First-principles data

cubic ordered Ca2Ga0.5Al0.5 (F-43m) by r2SCAN => density 2.31 g/cm³
tetragonal HfMg2Rh4Sn (P4/mmm) by r2SCAN => ε1 at 633 nm 4.8, Im(ε) at 633 nm 20